DFT results

Crystal, Symmetry, Case, Theory, Remark, Result
RhBiS(110), P213, "terminated by S over Rh, from the bulk band edges", HSE06 hybrid DFT, -, ionization energy 5.14 eV
KGaH4, Pnma, "Si on Ga's site, in equilibrium with the phases into which the crystal would decompose", r2SCAN with HSE06 band edges, -, formation energy (EF = Eg/2) -0.14 eV
2H-GaSb, -, Sb_Ga defect, r2SCAN+rVV10 with HSE06 band edges, further charges may be stable, transition level ε(+1/+2) measured from the VBM 0.10 eV; transition level ε(+1/+2) measured down from the CBM 0.64 eV; transition level ε(0/+1) measured from the VBM 0.34 eV; transition level ε(0/+1) measured down from the CBM 0.40 eV
Ra2B5O9I, Pnn2, "H_i defect, at the defect's most favorable μ limit", r2SCAN with HSE06 band edges, -, defect formation energy at the valence band maximum (q = +1) -1.42 eV; defect formation energy at the valence band maximum (q = -1) 4.86 eV
rocksaline MoMgN2, -, "Li_Mg defect, at the defect's most favorable μ limit", r2SCAN with HSE06 band edges, "Its formation energy is below zero at every Fermi level, so either the crystal takes up this defect in bulk, or a competing phase that would limit it isn't listed", formation energy (EF = Eg/2) -0.98 eV
PtP2O7, P21/c, "neutral Pt vacancy, site 2a at 0 0 0, Pt-rich", r2SCAN meta-GGA, -, unrelaxed E_form 9.15 eV; ΔM_tot 2 μB
K4GeSe4, P-43n, "V_Se defect, 24i site at (0.1, 0.35, 0.61), under the growth conditions most favorable for the defect", r2SCAN+rVV10 with HSE06 band edges, further charges may be stable, defect formation energy at the valence band maximum (q = +2) -0.73 eV; defect formation energy at the valence band maximum (q = +1) -0.20 eV; defect formation energy at the valence band maximum (q = 0) 0.93 eV
Au2InGa2, P63/mmc, "(0001) surface, ending in Ga over Au", r2SCAN meta-GGA, -, E_surf 0.80 J/m^2
Co4HfSc3(010), Pmmm, terminated by ScHfCo2 over Sc2Co2, r2SCAN meta-GGA, -, WF 4.19 eV
HgxCd1−xTe (x = 0.886), F-43m, substitutionally disordered alloy, HSE06 hybrid DFT, -, calculated electronic band gap Eg with SOC included 0.00 eV; calculated bowing constant of the band gap 0.04 eV
NiN4H10S2O8(001), P-1, terminated by H over H and 2 O, r2SCAN+U+rVV10, -, change in distance of the outermost H atoms from the slab midplane on relaxation -0.17 Å
Mg2Cd2TeSe3, C2, "(001) surface, ending in half a plane of Te over Cd", r2SCAN+rVV10, -, change in distance of the outermost Te atoms from the slab midplane on relaxation 0.13 Å